Compound & Method & Remark & Thermochemical onset at 0 K [eV] \\
\hline
gas-phase ion-pair formation e⁻ + SnMe(OMe)2 → Sn(OMe)2⁺ (rearranged) + CH3⁻ + e⁻ & ωB97M-V//ωB97X-D3(BJ) & not checked against measurements & 9.08 \\
gas-phase ion-pair formation e⁻ + BH2(OMe) → BH2⁺ + OCH3⁻ + e⁻ & r2SCAN-D4//ωB97X-D3(BJ) & not checked against measurements & 12.83 \\